Simulation summary

## Fe3Ni5 in Cmmm
optPBE-vdW results
magnetization M: 1.36 μB/atom

## Fe6NiPtB8 in #5
DFT-LDA results
magnetization M: 0.41 μB/atom

## rhombohedral chromium(III) iodide
rVV10 results
magnetization M: 0.75 μB/atom
experimental value: saturation moment per atom = 0.775 μB (BiI3 type)

## copper(II) metasilicate in #51
LDA+U results
remark: not the ground state
magnetization M: 0.20 μB/atom

## (010) Cr2Ag2SbS6 surface in #12, 10.7-Å-thick slab
HSE06 hybrid DFT results
magnetization M: 0.45 μB/atom

## RbCaVCl6 in #149
mBEEF results
magnetization M: 0.22 μB/atom

## manganese tetraboride, (010) film, ~11 Å thick
HSE06 hybrid DFT results
remark: doubtful
magnetization M: 0.24 μB/atom

## YCo2Zn in R3m, (11-20) surface, 6.0 Å film
r2SCAN meta-GGA results
magnetization M: 0.65 μB/atom